DFT results

Q: What does r2SCAN+rVV10, with independent particles give for HfPtBi (F-43m)?
A: The film extinction coefficient at 193 nm is 2.88, the n (film, λ = 193 nm) is 1.79 and the thickness for OD 3 at 193 nm is 37 nm.

Task: estimate the PBEsol result for AlCrZr12N16 (P4/mmm) (wavelength: 555, thickness: 200).
Answer: CIELAB a* 3, b* -17, metric chroma (C*) 17, solar-weighted absorptance of a planar surface 50 %, visible light transmission (VLT) at 200 nm film thickness 5 % and spectral bandwidth of optical hyperbolicity 0.00 eV